Calculated properties

The (010) facet of AgBi2Se3Cl (No. 11) (thickness t = 6.1 Å) was studied in HSE06, where its electron affinity χ equals 3.9 eV. A neutral Te vacancy (site 3 of 3) in a sheet of Bi2Te3 (30-atom cell) was studied in r2SCAN, where its electron affinity χ equals 4.1 eV. Within BLYP, a film, in (100) orientation, of Ca4GeS5 (film thickness ~9 Å, plane indexed on the ordered lattice, Pb replacing the outermost Ca atoms) is found to have an electron affinity χ of 2.4 eV. A 2D form of Hf4ZrSe8Te2 was studied in PBEsol, where its electron affinity χ equals 5.0 eV.